Computed values

La₂Si₂O₇ (amorphous), reaction La-O + NH3 → La-NH2 + H-O of one molecule with one La-O bond, product, typical 2.43 Å bond, attacked La [8 O], leaving O [1 Si, 2 La, 108° and 157° to the bond] by r2SCAN+rVV10 (remark: a learned potential made the glass; other bonds change too) => attacked-La Bader charge 2.21 e, leaving O Bader charge -1.52 e, atoms-in-molecules (AIM) net charge of the molecule's nitrogen -1.44 e, atoms-in-molecules (AIM) net charge of the transferred hydrogen 0.68 e
LaAlO₃ (amorphous), reaction La-O + HBr → La-Br + H-O of one molecule with one La-O bond, typical site, 2.67 Å La–O bond between the attacked La (bonded to 7 O) and the leaving O (bonded to 1 Al and 3 La, at 100°, 102° and 103° to the bond), molecule absent by r2SCAN+rVV10 (remark: a learned potential made the glass) => attacked-La Bader charge 2.15 e, leaving O Bader charge -1.54 e